Calculated properties

crystal & case & theory & remark & q$_{Bader}$(Al) [e] & total Bader charge of the ligands [e] & displacement of the Al atom away from the surface [Å] & shortest bond distance from the Al atom to the surface [Å] & residual coordination number of the Al atom to the surface \\
\hline
α-AlF$_3$(01-12), six-coordinated site & top Al atom (originally bonded to 6 F) carrying 2 Br (the surface has 2 F fewer), in-plane supercell area: 1.92 nm2 & r2SCAN+rVV10 & a state may be metastable & 2.59 & -1.50 & -0.07 & 1.78 & 4 \\